Simulation summary

r²SCAN gives an O atom (neighbours Zn at 1.94 Å (which has 4 O), In at 2.05 Å (4 O), In at 2.14 Å (5 O); 2.69 Å from the defect) at an O vacancy holding one H (charge +1; as H on metal; the missing O was bonded to 3 In; nearest metals In at 2.0 Å, In at 2.2 Å, In at 2.3 Å, Ga at 3.2 Å and Zn at 3.6 Å) in a-InGaZnO₄ (low density, 4.75 g/cc) (remark: such values missed their lab check; a learned potential made the glass) a ¹⁷O C_Q of 5.66 MHz and an asymmetry parameter η of the electric field gradient tensor of 0.42.

HSE06 on r²SCAN geometries gives an O atom (bonded to 1 In and 3 Zn; 3.68 Å from the defect) at an O vacancy (charge +2; the missing O was bonded to 4 Zn; nearest metals Zn at 1.7 Å, Zn at 2.1 Å, Zn at 2.9 Å, Zn at 2.9 Å and Zn at 3.0 Å) in amorphous In-Zn mixed oxide with a molar In-to-Zn ratio of 1:5 (remark: such values missed their lab check; a learned potential made the glass) a ¹⁷O C_Q of 4.51 MHz.

LAK on r²SCAN geometries gives an O atom (bonded to 1 In and 3 Zn at 1.94 to 2.18 Å) in amorphous In-Zn oxide (In:Zn = 1:3) (defect-free, quenched sample 1) (remark: such values missed their lab check; a learned potential made the glass) a ¹⁷O C_Q of 3.14 MHz.

LAK on r²SCAN geometries predicts that an O atom (bonded to 1 In, 1 Ga and 1 Zn; 1.65 Å from the defect) at interstitial H (charge +1; as a hydroxyl; nearest metals Ga at 2.4 Å, In at 2.7 Å, In at 2.7 Å, Ga at 3.0 Å and Zn at 3.3 Å) in amorphous 1:3:2 indium-gallium-zinc oxide (remark: such values missed their lab check; a learned potential made the glass) has a ¹⁷O C_Q of -2.86 MHz.